monoclinic HfO2 (P21/c), Al on Hf's site next to Nb on Hf's site, charge -1, spin 1/2, about C1 symmetry, nucleus: Hf with 7 O at 2.04 to 2.26 Å, 3.47 Å from the atom with the most spin
functional: r2SCAN on HSE06 geometries
remark: hardly checked against measurements for such a metal; the isotropic part lacks core polarization
isotropic ¹⁷⁷Hf hyperfine coupling a: 6.10 MHz
axial ¹⁷⁷Hf hyperfine coupling b (A∥ = a + 2b): -0.18 MHz